Crystal & Symmetry & Case & Functional & Remark & Result & lab value \\
\hline
Al6AsP2Sb3 & Cm, #8 & Si_As, substitution level 1/4 & DFT (PBE) & - & lattice constant a 7.202 Å; lattice constant b 12.42 Å; lattice constant c 7.287 Å; mean distance from the doped site to its 4 nearest neighbours 2.466 Å; change in volume per atom -0.298 % & - \\
ordered Ba0.5Sr0.5Zr0.5Ti0.5O3 & F-43m, #216 & - & DFT (PBEsol) & doubtful & hole mass (harmonic mean over directions) 1.197 m_e & - \\
Sn4C3Ge (11-20) & P3m1, #156 & d_slab = 3.8 Å & DFT (PBE) & - & electron affinity 4.13 eV & - \\
diopside (CaMgSi2O6) & C2/c & - & mBJ & - & electron effective mass 0.52 m_e & - \\
Hf2ZrSe3Te3 & P3m1, #156 & Sn_Hf (site 2 of 2), substitution level 1/8 & r2SCAN meta-GGA & doubtful: it includes the strain energy of another functional's geometry & substitution energy 3.14 eV & - \\
PtPd2NiSi2 & P-4m2, #115 & Au_Pt, substitution level 1/4 & DFT (PBE) & doubtful: it includes the strain energy of another functional's geometry & substitution energy 1.36 eV & - \\
r-BN & R3m & sheet, 2 layers & rev-vdW-DF2 & doubtful & ionization potential 6.03 eV & - \\
Li4BaN2 (110) & I4_1/amd, #141 & d_slab = 5.4 Å & DFT (PBE) & doubtful: it includes the strain energy of another functional's geometry & surface energy 0.94 J/m2 & - \\
WHf2ReSe8 & Pmm2, #25 & - & r2SCAN+rVV10 & doubtful: it includes the strain energy of another functional's geometry & formation energy -0.85 eV/atom & - \\
Cd3Br4Cl2 & P-1 & sheet, 2 layers & r2SCAN+D3(BJ) & - & mean distance to the nearest neighbour 2.710 Å; height between the outermost atoms 9.439 Å; mean spacing of the layers 6.246 Å & - \\
rocksalt TiN (001) & - & d_slab = 12.6 Å & DFT (PBEsol) & - & mean distance to the nearest neighbour 2.056 Å; distance between the film's outermost nuclei 10.62 Å; shortest distance between two atoms 1.966 Å & - \\
ZnSiO3 & R32, #155 & neutral V_Si, 40-atom simulation cell & DFT-LDA & doubtful: the moment doesn't fit the electron count, so bands are partly filled on this k-mesh & net spin moment of the cell 1.868 μB; largest spin moment on one atom 0.274 μB & - \\
CuSe2 (001) & Pa-3, #205 & d_slab = 6.1 Å & DFT (PBEsol) & - & work function 5.25 eV & - \\
TiSn2SSe5 & P3m1, #156 & neutral V_S, supercell size: 36 atoms, reference: pure elements & PBE+D3(BJ) & - & formation energy 1.58 eV & - \\
WSSe & Imm2, #44 & isolated sheet, 2L & PBE+D3(BJ) & - & electron affinity 3.78 eV & - \\
InAlSb2 & P-4m2 & neutral Al-on-Sb antisite, 32-atom cell & PBEsol+D3(BJ) & - & calculated widest gap near the Fermi level 0.351 eV; calculated gap between filled and empty levels 0.000 eV & - \\
PtS2 & P-3m1, #164 & isolated sheet, 2L & DFT (PBEsol) & - & electron affinity 4.83 eV & - \\
rutile-type ZrO2 (100) & P4_2/mnm, #136 & d_slab = 12.3 Å & PW91 & - & electron affinity 3.92 eV & ZrO2 (phase not stated): electron affinity = 2.07 eV \\
ordered Hg0.25Mg0.75S0.75Se0.25 (11-20) & P3m1, #156 & d_slab = 4.1 Å & PET-OMAD-S (machine-learned potential) & - & surface energy 0.26 J/m2 & - \\
InGaP2 & Pmn21 & neutral P-on-In antisite, under -2.25% of biaxial strain in the (001) plane, 32-atom cell, from the pure elements & r2SCAN meta-GGA & doubtful: it includes the strain energy of another functional's geometry & formation energy 2.64 eV & - \\
Mg2PCl & P-6m2 & - & DFT (PBEsol) & without LO-TO splitting & highest zone-center phonon 340 cm-1 & - \\
CdZn5S3Se3 & Cm & - & HSEsol & - & calculated band gap 2.23 eV & - \\
ordered InTe0.5Se0.5 & Cm, #8 & isolated sheet, 2L & PBE+D3(BJ) & - & cleavage energy 0.31 J/m2 & - \\
Au2Ni3Sn2 (001) & C2/m, #12 & d_slab = 10.0 Å & DFT (PBE) & - & mean distance to the nearest neighbour 2.559 Å; distance between the film's outermost nuclei 8.268 Å; shortest distance between two atoms 2.516 Å & - \\